DFT results

Calculations on the transition state in the aqueous cleavage of the Si-H bond of SiH(SiH3)2-H (a cluster model of silicon) by water (no further explicit waters, etchant at 1 mol/L, direct path with no adduct; at this point: Si-O forms, Si-H breaks and H transfer) with ωB97M-V/SMD//B3LYP-D4 yield a WBI(Si–H_leaving) of 0.33, an intrinsic atomic orbital (IAO) charge on the Si center of 0.49 e, a charge of the departing H atom in the intrinsic atomic orbital basis of -0.35 e and a Wiberg bond order of the Si–O bond being formed of 0.48.

Calculations on polar orthorhombic (Pca21) ZrO2 with Ce on 6.25% of the cation sites ((111) film at -1% biaxial strain, one quasi-random Zr30Ce2O64 cell) with r2SCAN+rVV10 yield a CN_eff(Ce) of 6.7, a mean bond distance of Ce to its bonded neighbours of 2.261 angstrom, a CN_eff(Zr) of 6.8, a mean bond distance of Zr to its bonded neighbours of 2.143 angstrom, a CN_eff(O) of 3.4 and a mean bond distance of O to its bonded neighbours of 2.147 angstrom.

Calculations on a bilayer of α-In2Se3 (fourfold side down) in AbBcA CaAbC stacking (stacking order: bottom → top, anions: uppercase) with DFT-LDA (remark: not checked against measurements; rough, as the gap is nearly or fully closed; a layer's own planes slip at some shifts, so it may keep its form only by symmetry) yield an Ev vs. top-surface vacuum level of -6.485 eV and a conduction band edge with respect to the vacuum level above the slab of -6.564 eV.

With optB88-vdW//rev-vdW-DF2, we obtain for the reaction Mo(NH2)Cp2* → Mo(NH2)(Cp)* + (Cp)* on Mo/N-terminated β-Mo2N(001) (remark: the same calculation in rev-vdW-DF2 missed its lab check) a barrier height from the adsorbed reactant to the transition state of 0.70 eV.

With harmonic transition-state theory on RPBE//rev-vdW-DF2, we obtain for the reaction W((CH3)3CN)2* → W((CH3)3CN)* + (CH3)3CN* on W(110) (remark: no saddle, and the path may rise further) a log10 kf(200 °C) in s⁻¹ of 0.9, a log10 kf(300 °C) in s⁻¹ of 2.9 and a log10 kf(400 °C) in s⁻¹ of 4.4.

With optB88-vdW//r2SCAN+rVV10, we obtain for the reaction [C4H10O3P]* + Mo(cht)(CO)3 → [C4H10O3P]Mo(cht)(CO)2* + CO (Mo(cht)(CO)3 = tricarbonyl(cycloheptatriene)molybdenum) at a full inhibitor layer of butylphosphonic acid (bound by BuPO3H2 + OH* → PC4H10O3* + H2O; 5.4 per nm²) on amorphous Al2O3 with 7.2 OH/nm² (simulation cell cross-section 1.11 nm²) (remark: not checked against measurements; one patch of a glass that a learned potential made; the reference layer relaxed to a lower form; the slab has a lower form) an energy of the adsorbed products relative to the separated reactants of 1.68 eV and a reaction energy including product desorption, relative to the separated reactants of 1.71 eV.

With CCSD(T)//ωB97X-D3(BJ), we obtain for Co(CO)⁻ formation through loss of neutral SiH3 in DEA to gaseous Co(SiH3)(CO) (remark: not checked against measurements) a thermodynamic threshold (T = 0 K) of 1.70 eV.

Calculations on the reaction InMe3 → InMe2* + Me* (InMe3 = trimethylindium) on amorphous HfO2 with 6.7 OH per nm² (1.19 nm² cell, gas at 10 Pa) with transition-state theory on HSE06-D3(BJ)//r2SCAN+rVV10 (remark: r2SCAN+rVV10 missed its lab check on sticking probabilities; one patch of a glass that a learned potential made; the product can fall back, so it assumes a further step that takes 1 s; the saddle may be that of another motion; with estimated vibrations) yield a log10(r_net / s⁻¹) per site at 150 °C, competing reactions neglected of -3.5, a log10(r_net / s⁻¹) per site at 250 °C, competing reactions neglected of -4.7, a log10(r_net / s⁻¹) per site at 350 °C, competing reactions neglected of -6.3 and a log10(r_net / s⁻¹) per site at 450 °C, competing reactions neglected of -7.5.

With r2SCAN with a full core hole, we obtain for an O atom (of a hydroxyl; neighbours In at 2.23 Å (which has 5 O), In at 2.26 Å (5 O), Zn at 2.37 Å (4 O); H at 0.966 Å; 0.97 Å from the defect) at interstitial H (charge +1; as a hydroxyl; nearest metals In at 2.7 Å, In at 2.8 Å, Zn at 2.9 Å, In at 3.2 Å and In at 3.6 Å) in amorphous InGaZnO4 of low density (4.75 g/cm³) (remark: such values missed their lab check; a learned potential made the glass; includes a lasting rearrangement of the glass) an O K-edge absorption onset shift relative to the same atom without the defect of 2.21 eV and an O K-edge absorption centroid shift relative to the same atom without the defect of 0.83 eV.

With HSE06-D3(BJ)//r2SCAN+rVV10, we obtain for the reaction GeH2(g) + H* → GeH3* (insertion in a surface bond) at a surface Si atom that is rebonded to a step on Si(001)-(2×1)-H surface with SB steps (rebonded) (periodic surface cell, 4.73 nm²) (remark: not checked against measurements) an activation energy from the adsorbed state of 0.30 eV, an energy of the transition state above the separated reactants of -0.81 eV and a reverse activation energy of 1.50 eV.

With transition-state theory on r2SCAN+rVV10, we obtain for the reaction Ru(EtCp)(dmpd) → Ru(EtCp)* + dmpd* (Ru(EtCp)(dmpd) = (2,4-dimethylpentadienyl)(ethylcyclopentadienyl)ruthenium) at a full inhibitor layer of acetylacetone (enol) (bound by Hacac → C5H7O2* + ½ H2; 3.4 per nm²), less one molecule per cell, on bare (100) face of TiN (in-plane cell area 1.78 nm², pressure of the gas 10 Pa) (remark: not checked against measurements; from a constrained structure, not a true saddle; with estimated vibrations) a lg of the reactive collision probability at the surface at 250 °C of -48.2.

With GGA-PBEsol, we obtain for Co_4 supported on α-cristobalite SiO2(101) with Si-CH3 groups at a coverage of 4.9 nm⁻² (best structure from the search, no reaction with the substrate) (remark: the same calculation in r2SCAN+rVV10 missed its lab check; an atom lies within the surface; rests on an intact structure that is metastable against reacting with the surface) a detachment energy of one atom to an isolated adatom of 3.45 eV.